Calculated properties

TPSS run on anatase-type zirconium dioxide (remark: doubtful: it includes the strain energy of another functional's geometry) finished: energy relative to the fluorite structure = -7.78 meV/atom
PBE run on rutile hafnia (remark: doubtful: it includes the strain energy of another functional's geometry) finished: energy relative to the fluorite structure = -69.59 meV/atom